Computed values

- Hf(NMe2)4 adsorbed on hydroxylated monoclinic ZrO2(001), with 7.5 bridging OH per nm², coverage 0.93 per nm², reacted: HfC8H26N4 (with H2 from the surface, on O): r2SCAN+rVV10 (remark: not checked against measurements; other products may be lower) energy of reactive adsorption from the gas phase, negative for exothermic adsorption -3.18 eV
- NF3 on a Ge(100)-(2×1) slab whose dimers each hold one OH and one H, with all OH on the same side of the row, coverage 0.78 per nm², reacted: split into NF2 (on Ge) and F (on Ge), 1 F-N bond opened: ωB97M-V//r2SCAN+rVV10 (remark: not checked against measurements; other products may be lower) energy of reactive adsorption from the gas phase, negative for exothermic adsorption -2.56 eV